1. Mg<sub>3</sub>Cd<sub>5</sub>O<sub>8</sub> (R-3m, No. 166): HSE06 calculated band gap 1.63 eV
2. Hf<sub>2</sub>Fe<sub>3</sub>Si (P6<sub>3</sub>/mmc, No. 194): r2SCAN density 10.80 g/cm³, energy above competing phases -13 meV/atom, cohesive energy 5.71 eV/atom, states at Fermi level 0.35 per eV per atom
3. Nd<sub>12</sub>ScMg<sub>45</sub> (R3m, No. 160), H<sub>i</sub> center: r2SCAN (remark: 4f moments left out) binding energy of one added H atom 0.84 eV, volume that one added H atom takes up 1.3 Å³, change of the cell's net moment with one H atom added 0.72 μB
4. (01-13)-oriented Ba<sub>6</sub>Ca<sub>2</sub>ZnSe<sub>3</sub>O<sub>18</sub> surface (P-3m1, No. 164): r2SCAN (remark: may be polar) surface energy 0.94 J/m²